Calculated properties

formula & symmetry & system & method & remark & result \\
\hline
an adlayer of CN on Mo/Si-terminated tetragonal MoSi2(110) & - & 1.25 nm² cell & rev-vdW-DF2 & the surface itself rearranges & Φ at 11.2 adsorbates per nm² 8.84 eV; average QTAIM (Bader) charge per adsorbate at 11.2 nm⁻² -0.72 e; Φ at 12.0 adsorbates per nm² 9.03 eV; average QTAIM (Bader) charge per adsorbate at 12.0 nm⁻² -0.70 e; Φ at 12.8 adsorbates per nm² 9.14 eV; average QTAIM (Bader) charge per adsorbate at 12.8 nm⁻² -0.66 e \\
an adlayer of atomic H on Si-terminated C54-TiSi2(111) & - & 1.36 nm² cell & rev-vdW-DF2 & - & Φ at 0.7 adsorbates per nm² 4.67 eV; average QTAIM (Bader) charge per adsorbate at 0.7 nm⁻² -0.60 e; Φ at 4.4 adsorbates per nm² 4.59 eV; average QTAIM (Bader) charge per adsorbate at 4.4 nm⁻² -0.60 e \\
Au lattice-matched in-plane to an Al(110) substrate & - & 1 monolayer & r²SCAN+rVV10 & - & work function Φ 4.79 eV; minimum first-layer–substrate Al distance 2.63 Å; layer-resolved Hirshfeld spin moment per atom of the top layer, absolute value 0.00 μ_B; εd − EF (top layer) -5.00 eV \\
Ru on free-standing graphene with an N_4 divacancy (N substituting rim carbons) & - & where it lands, in a periodic sheet of 70 atoms & r²SCAN+rVV10 & - & adatom-side work function 4.12 eV \\
initially bare Mo(100), after adsorbing 1.3 F per nm² & - & 0.79 nm² cell & rev-vdW-DF2//r²SCAN+rVV10 & a rebuilt layer, which a real surface needn't reach; r2SCAN+rVV10 missed its lab check on level shifts; r2SCAN+rVV10's magnetism here may be an artefact & work function Φ 4.53 eV; ΔWF vs. unmodified surface 0.17 eV \\
Rh & Fm-3m & free-standing 1.71 nm thick (100) film, 9 atomic layers & r²SCAN & this method missed its lab check on elements' work functions & work function 5.07 eV \\
tungsten & No. 229 & free-standing (110) nanofilm (thickness 0.9 nm), 4 atomic layers & r²SCAN & this method missed its lab check on elements' work functions & work function 4.86 eV \\
TiN(100) slab with N/Ti termination and a C6H6 adsorbate layer & - & 1.34 nm² cell & rev-vdW-DF2 & - & Φ at 0.7 adsorbates per nm² 2.97 eV; average QTAIM (Bader) charge per adsorbate at 0.7 nm⁻² -0.05 e; Φ at 1.5 adsorbates per nm² 2.88 eV; average QTAIM (Bader) charge per adsorbate at 1.5 nm⁻² -0.07 e; Φ at 2.2 adsorbates per nm² 2.87 eV; average QTAIM (Bader) charge per adsorbate at 2.2 nm⁻² -0.08 e \\
an adlayer of NH2 on Ni(111) & - & 0.85 nm² cell & rev-vdW-DF2 & - & Φ at 1.2 adsorbates per nm² 4.79 eV; average QTAIM (Bader) charge per adsorbate at 1.2 nm⁻² -0.33 e; Φ at 2.4 adsorbates per nm² 4.31 eV; average QTAIM (Bader) charge per adsorbate at 2.4 nm⁻² -0.34 e; Φ at 3.5 adsorbates per nm² 3.89 eV; average QTAIM (Bader) charge per adsorbate at 3.5 nm⁻² -0.36 e \\
platinum & No. 225 & freestanding [100]-oriented nanowire, 1.48 nm in diameter,, 45 atoms per repeat & GGA-PBEsol & this method missed its lab check on elements' work functions & work function 5.37 eV \\
dimolybdenum nitride & No. 141 & freestanding [100]-oriented nanowire, 0.46 nm in diameter,, 6 atoms per repeat, as Mo4N2 & PBEsol on rescaled r²SCAN geometries & this method missed its lab check on elements' work functions; run without spin, though it may be magnetic & work function 3.60 eV \\
initially bare Ru(10-10), after adsorbing 6.5 O per nm² & - & 0.92 nm² cell & RPBE//r²SCAN+rVV10 & r2SCAN+rVV10 missed its lab check on level shifts; r2SCAN+rVV10's magnetism here may be an artefact & work function Φ 5.37 eV; ΔWF vs. unmodified surface 0.80 eV \\
adlayer of Me-amd on Al-terminated RuAl(100) & - & 1.61 nm² cell, Me-amd: N,N'-dimethylacetamidinate & rev-vdW-DF2 & at best metastable in rev-vdW-DF2; a forced packing, past saturation & Φ at 5.0 adsorbates per nm² 3.18 eV; average QTAIM (Bader) charge per adsorbate at 5.0 nm⁻² -0.92 e \\
cobalt disilicide & No. 225 & free-standing (111) nanofilm (thickness 0.61 nm), 6 atomic layers, both faces Si-terminated and cut 0.77 Å above the next Co layer & PBEsol on rescaled r²SCAN geometries & this method missed its lab check on elements' work functions & work function 5.21 eV \\
an adlayer of Cp on Si-terminated TiSi(210) (axes b < c < a) & - & 1.95 nm² cell & rev-vdW-DF2 & - & Φ at 2.1 adsorbates per nm² 4.06 eV; average QTAIM (Bader) charge per adsorbate at 2.1 nm⁻² -0.49 e; Φ at 2.6 adsorbates per nm² 3.99 eV; average QTAIM (Bader) charge per adsorbate at 2.6 nm⁻² -0.50 e \\
Nb & Im-3m & free-standing 0.47 nm thick (110) film, 2 atomic layers & r²SCAN & this method missed its lab check on elements' work functions & work function 4.48 eV \\
Ta adlayer on the Al-terminated Al3Ta(110) surface & - & 1.4 nm² cell & rev-vdW-DF2 & the surface itself rearranges & Φ at 17.9 adsorbates per nm² 4.11 eV; average QTAIM (Bader) charge per adsorbate at 17.9 nm⁻² -0.14 e \\
V lattice-matched in-plane to an Ta(110) substrate & - & 2 monolayers & r²SCAN+rVV10 & - & work function Φ 3.65 eV; minimum first-layer–substrate Ta distance 2.70 Å; first-layer Bader charge per atom 0.14 e; layer-resolved Hirshfeld spin moment per atom of the top layer, absolute value 2.33 μ_B; εd − EF (top layer) 0.79 eV \\
one Mo atom on free-standing graphene with a four-atom hole (one C and its three neighbours) whose 6 rim atoms each carry one H & - & where it lands, in a periodic sheet of 74 atoms & r²SCAN+rVV10 & - & adatom-side work function 4.03 eV \\
bare (111) face of copper & - & inhibitor layer of diethyl sulfide (bound by Et2S → C4H9S* + ½ H2), 1.48 nm² cell, 0.7 molecules per nm² & r²SCAN+rVV10 & - & work function Φ 4.10 eV \\
V lattice-matched in-plane to an Co(0001) substrate & - & 3 monolayers & r²SCAN+rVV10 & - & work function Φ 5.68 eV; minimum first-layer–substrate Co distance 2.60 Å; first-layer Bader charge per atom 0.23 e; layer-resolved Hirshfeld spin moment per atom of the top layer, absolute value 0.01 μ_B; εd − EF (top layer) 0.73 eV \\
bare NiSi(010) slab (Miller indices referred to the Pnma cell with b shortest) & - & 1.13 nm² cell & r²SCAN+rVV10 & - & work function Φ 4.78 eV \\
initially bare Ir(111), after adsorbing 1.3 H per nm² & - & 0.76 nm² cell & RPBE//r²SCAN+rVV10 & r2SCAN+rVV10 missed its lab check on level shifts & work function Φ 5.34 eV; ΔWF vs. unmodified surface -0.02 eV \\
pseudomorphic Mo on Pd(110) & - & 2 monolayers & r²SCAN+rVV10 & the slab's magnetism may be an artefact & work function Φ 3.92 eV; minimum first-layer–substrate Pd distance 2.71 Å; first-layer Bader charge per atom 0.44 e; layer-resolved Hirshfeld spin moment per atom of the top layer, absolute value 0.08 μ_B; εd − EF (top layer) 0.03 eV \\
Re adatom on porous free-standing graphene lacking one six-atom ring, the 6 dangling-bond edge atoms each capped by one F & - & where it lands, in a periodic sheet of 72 atoms & r²SCAN+rVV10 & - & adatom-side work function 4.14 eV \\
CH3* on Ni-terminated δ-Ni2Si(100) (b < a < c) & - & 1.05 nm² cell & rev-vdW-DF2 & the surface itself rearranges; at best metastable in rev-vdW-DF2; may be far too high, as forms that rebuild the surface were set aside & Φ at 12.4 adsorbates per nm² 4.31 eV; average QTAIM (Bader) charge per adsorbate at 12.4 nm⁻² -0.42 e \\
adlayer of C2H5 on Al-terminated γ-TiAl(110) & - & 1.37 nm² cell & rev-vdW-DF2 & the surface itself rearranges; at best metastable in rev-vdW-DF2; may be far too high, as forms that rebuild the surface were set aside & Φ at 9.5 adsorbates per nm² 3.83 eV; average QTAIM (Bader) charge per adsorbate at 9.5 nm⁻² -0.80 e \\
CoSi(100) slab with Co/Si termination and a SiH adsorbate layer & - & 1.17 nm² cell & rev-vdW-DF2 & - & Φ at 0.9 adsorbates per nm² 4.97 eV; average QTAIM (Bader) charge per adsorbate at 0.9 nm⁻² 0.08 e; Φ at 2.6 adsorbates per nm² 4.75 eV; average QTAIM (Bader) charge per adsorbate at 2.6 nm⁻² 0.17 e; Φ at 5.1 adsorbates per nm² 4.66 eV; average QTAIM (Bader) charge per adsorbate at 5.1 nm⁻² 0.18 e \\
pseudomorphic Ir on Zn(0001) & - & 1 monolayer & r²SCAN+rVV10 & - & work function Φ 5.57 eV; minimum first-layer–substrate Zn distance 2.61 Å; first-layer Bader charge per atom -0.28 e; layer-resolved Hirshfeld spin moment per atom of the top layer, absolute value 0.00 μ_B; εd − EF (top layer) -2.31 eV \\
coherent Pb/ZrN(100) film-substrate system, with Pb strained to the bare substrate & - & 2 monolayers & r²SCAN+rVV10 & - & work function Φ 3.69 eV; minimum first-layer–substrate Zr distance 3.17 Å; first-layer Bader charge per atom -0.23 e; layer-resolved Hirshfeld spin moment per atom of the top layer, absolute value 0.00 μ_B \\
an adlayer of Cp on Al-terminated Al3Ti(110) & - & 1.4 nm² cell & rev-vdW-DF2 & the surface itself rearranges & Φ at 5.7 adsorbates per nm² 4.51 eV \\
initially bare RuO2(110), after replacing 0.9 O per nm² by 2 Cl each & - & 1.18 nm² cell & rev-vdW-DF2//r²SCAN+rVV10 & - & work function Φ 6.16 eV; ΔWF vs. unmodified surface 0.39 eV \\